RPBE at r2SCAN's lattice gives a sulfur dopant on an oxygen site neighboring an aluminum dopant on a silicon site in quartz (silica) [P3$_2$21] (charge state 0, C1 symmetry) a mean distance from Al to 3 O neighbours (for the defect's Al) of 1.720 Å.